{"compound": "TiAgAl3", "space_group": "R3m", "system": "neutral Al vacancy (next to 3 Ag and 9 Al), 35-atom cell, from the pure elements", "method": "r2SCAN meta-GGA", "defect formation enthalpy ΔHf [eV]": 1.07}
{"compound": "Pt3Ag2", "space_group": "I4/mmm", "system": "(110) face, 7.8 Å thick layer", "method": "HISS", "remark": "doubtful: it includes the strain energy of another functional's geometry", "surface energy per unit area [J/m²]": 1.46}
{"compound": "InAsO4", "space_group": "I4_1/amd", "method": "DFT (PBEsol)", "hole effective mass mh* harmonically averaged over directions [mₑ]": 2.622, "polycrystalline shear modulus in the Voigt-Reuss-Hill approximation [GPa]": 55.40, "Hill Young's modulus EH [GPa]": 146.9, "elastic constant C11 [GPa]": 212.1, "elastic constant C12 [GPa]": 53.61}
{"compound": "Hf4CrN5", "space_group": "R-3m", "system": "neutral Cr vacancy, 40-atom cell, from the pure elements", "method": "r2SCAN meta-GGA", "defect formation enthalpy ΔHf [eV]": 0.10}